Te₀.₈₄Si₀.₁₆ glass by r2SCAN+rVV10 (remark: a learned potential made the glass; its conductivities tend to be high) → minimum thermal conductivity at room temperature (Cahill-Pohl model) 0.23 W m-1 K-1, Cahill-Pohl minimum thermal conductivity at high temperature 0.23 W m-1 K-1, speed of sound (longitudinal) 2.18 km s⁻¹, shear wave velocity 1.19 km s⁻¹
amorphous Si at 2.378 g/cm³ by r2SCAN+rVV10 (remark: a learned potential made the glass) → minimum thermal conductivity at room temperature (Cahill-Pohl model) 1.1 W m-1 K-1, Cahill-Pohl minimum thermal conductivity at high temperature 1.3 W m-1 K-1, speed of sound (longitudinal) 8.12 km s⁻¹, shear wave velocity 4.63 km s⁻¹
amorphous Si0.13C0.73H0.14 (mass density 2.051 g cm⁻³) by r2SCAN+rVV10 (remark: a learned potential made the glass) → minimum thermal conductivity at room temperature (Cahill-Pohl model) 1.6 W m-1 K-1, Cahill-Pohl minimum thermal conductivity at high temperature 2.5 W m-1 K-1, speed of sound (longitudinal) 9.80 km s⁻¹, shear wave velocity 5.63 km s⁻¹
Hf₀.₇₇Nb₀.₂₃O₂.₁₂ glass by r2SCAN+rVV10 (remark: a learned potential made the glass) → minimum thermal conductivity at room temperature (Cahill-Pohl model) 0.90 W m-1 K-1, Cahill-Pohl minimum thermal conductivity at high temperature 0.99 W m-1 K-1, speed of sound (longitudinal) 4.69 km s⁻¹, shear wave velocity 2.46 km s⁻¹
amorphous Al55B45 oxide by r2SCAN+rVV10 (remark: a learned potential made the glass) → minimum thermal conductivity at room temperature (Cahill-Pohl model) 1.3 W m-1 K-1, Cahill-Pohl minimum thermal conductivity at high temperature 1.7 W m-1 K-1, speed of sound (longitudinal) 7.00 km s⁻¹, shear wave velocity 3.89 km s⁻¹
Sn₀.₃₆In₀.₂₈Zn₀.₁₈Zr₀.₁₈O₁.₆₈ glass by r2SCAN+rVV10 (remark: a learned potential made the glass) → minimum thermal conductivity at room temperature (Cahill-Pohl model) 0.98 W m-1 K-1, Cahill-Pohl minimum thermal conductivity at high temperature 1.1 W m-1 K-1, speed of sound (longitudinal) 5.36 km s⁻¹, shear wave velocity 2.75 km s⁻¹
silicon aluminum oxynitride glass (Si₀.₅₃Al₀.₄₇O₀.₇₀₆N₀.₇₀₆) by r2SCAN+rVV10 (remark: a learned potential made the glass) → minimum thermal conductivity at room temperature (Cahill-Pohl model) 1.5 W m-1 K-1, Cahill-Pohl minimum thermal conductivity at high temperature 2.0 W m-1 K-1, speed of sound (longitudinal) 8.59 km s⁻¹, shear wave velocity 4.85 km s⁻¹
Te₀.₆₆Si₀.₂₃Ge₀.₁₁ glass by r2SCAN+rVV10 (remark: a learned potential made the glass; its conductivities tend to be high) → minimum thermal conductivity at room temperature (Cahill-Pohl model) 0.24 W m-1 K-1, Cahill-Pohl minimum thermal conductivity at high temperature 0.24 W m-1 K-1, speed of sound (longitudinal) 2.22 km s⁻¹, shear wave velocity 1.22 km s⁻¹
Si₀.₇₆Al₀.₂₄O₁.₈₈ glass by r2SCAN+rVV10 (remark: a learned potential made the glass; the cells have voids) → minimum thermal conductivity at room temperature (Cahill-Pohl model) 1.0 W m-1 K-1, Cahill-Pohl minimum thermal conductivity at high temperature 1.2 W m-1 K-1, speed of sound (longitudinal) 5.96 km s⁻¹, shear wave velocity 3.51 km s⁻¹
Se₀.₅₅Te₀.₂₃Ge₀.₂₂ glass by r2SCAN+rVV10 (remark: a learned potential made the glass; its conductivities tend to be high) → minimum thermal conductivity at room temperature (Cahill-Pohl model) 0.24 W m-1 K-1, Cahill-Pohl minimum thermal conductivity at high temperature 0.24 W m-1 K-1, speed of sound (longitudinal) 2.11 km s⁻¹, shear wave velocity 1.13 km s⁻¹
amorphous Ti47Zn34Nb19 oxide by r2SCAN+rVV10 (remark: a learned potential made the glass) → minimum thermal conductivity at room temperature (Cahill-Pohl model) 1.1 W m-1 K-1, Cahill-Pohl minimum thermal conductivity at high temperature 1.2 W m-1 K-1, speed of sound (longitudinal) 5.68 km s⁻¹, shear wave velocity 2.95 km s⁻¹
amorphous Hf70Y22Sr8 oxide by r2SCAN+rVV10 (remark: a learned potential made the glass) → minimum thermal conductivity at room temperature (Cahill-Pohl model) 0.86 W m-1 K-1, Cahill-Pohl minimum thermal conductivity at high temperature 0.94 W m-1 K-1, speed of sound (longitudinal) 4.62 km s⁻¹, shear wave velocity 2.36 km s⁻¹
SiNH glass (atomic ratio Si:N:H = 50:34:16, 2.310 g/cc) by r2SCAN+rVV10 (remark: a learned potential made the glass) → minimum thermal conductivity at room temperature (Cahill-Pohl model) 1.3 W m-1 K-1, Cahill-Pohl minimum thermal conductivity at high temperature 1.7 W m-1 K-1, speed of sound (longitudinal) 7.92 km s⁻¹, shear wave velocity 4.67 km s⁻¹
Si-N-B glass (36 at.% N and 5 at.% B, balance Si, 2.596 g/cc) by r2SCAN+rVV10 (remark: a learned potential made the glass) → minimum thermal conductivity at room temperature (Cahill-Pohl model) 1.3 W m-1 K-1, Cahill-Pohl minimum thermal conductivity at high temperature 1.8 W m-1 K-1, speed of sound (longitudinal) 8.77 km s⁻¹, shear wave velocity 5.06 km s⁻¹
Zn₀.₆₆Si₀.₂₂Ga₀.₁₂O₁.₂₈ glass by r2SCAN+rVV10 (remark: a learned potential made the glass) → minimum thermal conductivity at room temperature (Cahill-Pohl model) 0.99 W m-1 K-1, Cahill-Pohl minimum thermal conductivity at high temperature 1.1 W m-1 K-1, speed of sound (longitudinal) 5.35 km s⁻¹, shear wave velocity 2.70 km s⁻¹
Hf₀.₅₅Ta₀.₄₅O₂.₂₃ glass by r2SCAN+rVV10 (remark: a learned potential made the glass) → minimum thermal conductivity at room temperature (Cahill-Pohl model) 0.83 W m-1 K-1, Cahill-Pohl minimum thermal conductivity at high temperature 0.91 W m-1 K-1, speed of sound (longitudinal) 4.36 km s⁻¹, shear wave velocity 2.29 km s⁻¹
SiNH glass (atomic ratio Si:N:H = 40:55:5, 2.577 g/cc) by r2SCAN+rVV10 (remark: a learned potential made the glass; the glass is under strong stress) → minimum thermal conductivity at room temperature (Cahill-Pohl model) 1.5 W m-1 K-1, Cahill-Pohl minimum thermal conductivity at high temperature 2.2 W m-1 K-1, speed of sound (longitudinal) 9.49 km s⁻¹, shear wave velocity 5.78 km s⁻¹
SiH glass (atomic ratio Si:H = 51:49, 1.983 g/cc) by r2SCAN+rVV10 (remark: a learned potential made the glass) → minimum thermal conductivity at room temperature (Cahill-Pohl model) 1.2 W m-1 K-1, Cahill-Pohl minimum thermal conductivity at high temperature 1.5 W m-1 K-1, speed of sound (longitudinal) 6.69 km s⁻¹, shear wave velocity 3.67 km s⁻¹
Bi₀.₆₁Al₀.₃₂Ge₀.₀₇O₁.₅₃ glass by r2SCAN+rVV10 (remark: a learned potential made the glass) → minimum thermal conductivity at room temperature (Cahill-Pohl model) 0.58 W m-1 K-1, Cahill-Pohl minimum thermal conductivity at high temperature 0.61 W m-1 K-1, speed of sound (longitudinal) 3.24 km s⁻¹, shear wave velocity 1.79 km s⁻¹
Al₀.₇₃Si₀.₁₆Ti₀.₁₁O₁.₆₄ glass by r2SCAN+rVV10 (remark: a learned potential made the glass) → minimum thermal conductivity at room temperature (Cahill-Pohl model) 1.3 W m-1 K-1, Cahill-Pohl minimum thermal conductivity at high temperature 1.7 W m-1 K-1, speed of sound (longitudinal) 7.21 km s⁻¹, shear wave velocity 3.96 km s⁻¹
zirconium hafnium silicon oxynitride glass (Zr₀.₅₃Hf₀.₃₂Si₀.₁₅O₁.₀₄₂N₀.₆₃₉) by r2SCAN+rVV10 (remark: a learned potential made the glass) → minimum thermal conductivity at room temperature (Cahill-Pohl model) 1.0 W m-1 K-1, Cahill-Pohl minimum thermal conductivity at high temperature 1.1 W m-1 K-1, speed of sound (longitudinal) 5.40 km s⁻¹, shear wave velocity 2.86 km s⁻¹
Al₀.₅₅Hf₀.₃₅Si₀.₁O₁.₇₂ glass by r2SCAN+rVV10 (remark: a learned potential made the glass) → minimum thermal conductivity at room temperature (Cahill-Pohl model) 1.2 W m-1 K-1, Cahill-Pohl minimum thermal conductivity at high temperature 1.4 W m-1 K-1, speed of sound (longitudinal) 6.00 km s⁻¹, shear wave velocity 3.22 km s⁻¹
Te₀.₅₁Ge₀.₃₄Sb₀.₁₅ glass by r2SCAN+rVV10 (remark: a learned potential made the glass; its conductivities tend to be high) → minimum thermal conductivity at room temperature (Cahill-Pohl model) 0.28 W m-1 K-1, Cahill-Pohl minimum thermal conductivity at high temperature 0.29 W m-1 K-1, speed of sound (longitudinal) 2.50 km s⁻¹, shear wave velocity 1.36 km s⁻¹
amorphous Ge28Se49S23 by r2SCAN+rVV10 (remark: a learned potential made the glass; its conductivities tend to be high) → minimum thermal conductivity at room temperature (Cahill-Pohl model) 0.26 W m-1 K-1, Cahill-Pohl minimum thermal conductivity at high temperature 0.26 W m-1 K-1, speed of sound (longitudinal) 2.20 km s⁻¹, shear wave velocity 1.21 km s⁻¹
BaO-Bi₂O₃-SiO₂ glass (molar ratio 32.9:13.3:53.8) by r2SCAN+rVV10 (remark: a learned potential made the glass) → minimum thermal conductivity at room temperature (Cahill-Pohl model) 0.64 W m-1 K-1, Cahill-Pohl minimum thermal conductivity at high temperature 0.68 W m-1 K-1, speed of sound (longitudinal) 3.81 km s⁻¹, shear wave velocity 2.01 km s⁻¹
S₀.₃₂Se₀.₂₆Sb₀.₂₂As₀.₂ glass by r2SCAN+rVV10 (remark: a learned potential made the glass; its conductivities tend to be high) → minimum thermal conductivity at room temperature (Cahill-Pohl model) 0.29 W m-1 K-1, Cahill-Pohl minimum thermal conductivity at high temperature 0.30 W m-1 K-1, speed of sound (longitudinal) 2.40 km s⁻¹, shear wave velocity 1.28 km s⁻¹
Hf₀.₇₉Ba₀.₁₂Al₀.₀₉O₁.₈₃ glass by r2SCAN+rVV10 (remark: a learned potential made the glass) → minimum thermal conductivity at room temperature (Cahill-Pohl model) 0.83 W m-1 K-1, Cahill-Pohl minimum thermal conductivity at high temperature 0.90 W m-1 K-1, speed of sound (longitudinal) 4.51 km s⁻¹, shear wave velocity 2.32 km s⁻¹
zirconium hafnium oxynitride glass (Zr₀.₇₃Hf₀.₂₇O₀.₈₁₉N₀.₇₈₇) by r2SCAN+rVV10 (remark: a learned potential made the glass) → minimum thermal conductivity at room temperature (Cahill-Pohl model) 0.99 W m-1 K-1, Cahill-Pohl minimum thermal conductivity at high temperature 1.1 W m-1 K-1, speed of sound (longitudinal) 5.62 km s⁻¹, shear wave velocity 2.85 km s⁻¹
Si₀.₇₄Li₀.₂Ca₀.₀₆O₁.₆₄ glass by r2SCAN+rVV10 (remark: a learned potential made the glass) → minimum thermal conductivity at room temperature (Cahill-Pohl model) 1.0 W m-1 K-1, Cahill-Pohl minimum thermal conductivity at high temperature 1.2 W m-1 K-1, speed of sound (longitudinal) 5.56 km s⁻¹, shear wave velocity 3.32 km s⁻¹
amorphous Si0.2C0.54H0.26 (mass density 1.998 g cm⁻³) by r2SCAN+rVV10 (remark: a learned potential made the glass) → minimum thermal conductivity at room temperature (Cahill-Pohl model) 1.5 W m-1 K-1, Cahill-Pohl minimum thermal conductivity at high temperature 2.1 W m-1 K-1, speed of sound (longitudinal) 8.24 km s⁻¹, shear wave velocity 4.83 km s⁻¹
Y₀.₇₁Si₀.₂₉O₁.₆₅ glass by r2SCAN+rVV10 (remark: a learned potential made the glass) → minimum thermal conductivity at room temperature (Cahill-Pohl model) 1.0 W m-1 K-1, Cahill-Pohl minimum thermal conductivity at high temperature 1.2 W m-1 K-1, speed of sound (longitudinal) 5.75 km s⁻¹, shear wave velocity 3.00 km s⁻¹
indium tungsten oxide glass (W/(In+W) = 0.18) by r2SCAN+rVV10 (remark: a learned potential made the glass) → minimum thermal conductivity at room temperature (Cahill-Pohl model) 0.81 W m-1 K-1, Cahill-Pohl minimum thermal conductivity at high temperature 0.88 W m-1 K-1, speed of sound (longitudinal) 4.39 km s⁻¹, shear wave velocity 2.23 km s⁻¹